| Compound | Space group | System | Method | Remark | Result |
|---|---|---|---|---|---|
| tetragonal TiNb2Ru3(101) surface | P4/mmm | d_slab = 11.6 Å | HISS | - | D(E) averaged from about 0.2 eV below to about 0.2 eV above E_F 0.383 states/eV per atom |
| tetragonal TiTa2Ru5Al2 | P4/mmm | - | r2SCAN | - | E_form -0.7 eV per atom |
| tetragonal MnCo8(001) surface | I4/mmm | d_slab = 3.5 Å | HSE06 | doubtful: the cells may be in different spin or electronic states, so their differences needn't come from the stated change | work function φ 4.0 eV |
| Ba2TiTaO6 | Fm-3m | W substituting for Ta, 1 in 4 | r2SCAN | - | D(E) averaged from about 0.4 eV below to about 0.4 eV above E_F 0.246 states/eV per atom |